We ran DFT (r2SCAN) on cubic In₂O₃ (space group Ia-3) in which Mo replaces 3.12% of the In atoms (9.5×10²⁰ cm⁻³) (periodic neutral doping, 6 O neighbour shell, cell fixed at the r2SCAN lattice of the undoped host, site symmetry -3) (remark: the same calculation in HSE06 missed its lab check; another form is close in energy, and other methods may prefer it; dopant states pin the Fermi level, so the carrier count is an estimate) and found that its SOC-induced change in the optical effective mass (undoped host, rigid-band approximation, same electron concentration) is 0.0 %.
We ran DFT (r2SCAN) on P-4m2 Si₃Ge with 1.9×10²⁰ Ga atoms/cm³ occupying 0.521% of the Si positions (ordered alloy, periodic neutral dopants, site beside 2 Si and 2 Ge, undoped r2SCAN lattice, site symmetry mm2) (remark: the same calculation in HSE06 missed its lab check; another form is close in energy, and other methods may prefer it) and found that its relative change in the optical effective mass due to spin-orbit coupling for the undoped host at the same hole density in the rigid-band approximation is 13 %.
We ran DFT (r2SCAN) on MgZnO₂ (Pmc2₁) with 3.12% Ga on the Mg site, 6.6×10²⁰ Ga atoms/cm³ (atomically ordered alloy, neutral dopants on a regular lattice, r2SCAN cell of the dopant-free crystal) (remark: the same calculation in HSE06 missed its lab check) and found that its SOC-induced change in the optical effective mass (undoped host, rigid-band approximation, same electron concentration) is 0.0 %.
When C-doped AlAs (F-43m, 6.8×10²⁰ cm⁻³, 3.12% of As sites substituted) (neutral dopants arranged periodically, cell fixed to the undoped r2SCAN cell) is calculated with DFT (r2SCAN) (remark: the same calculation in HSE06 missed its lab check), the relative change in the optical effective mass due to spin-orbit coupling for the undoped host at the same hole density in the rigid-band approximation is 25 %.
When ZnTe (F-43m) with Li on 1.56% of the Zn sites (2.8×10²⁰ cm⁻³) (periodic array of neutral dopants, at the undoped r2SCAN+rVV10 lattice) is calculated with DFT (r2SCAN) (remark: the same calculation in HSE06 missed its lab check), the relative change in the optical effective mass due to spin-orbit coupling for the undoped host at the same hole density in the rigid-band approximation is 6 %.